First-principles data

Ca2Pd4AuSn3 (space group P-4m2) by DFT-r2SCAN => formation energy -0.66 eV per atom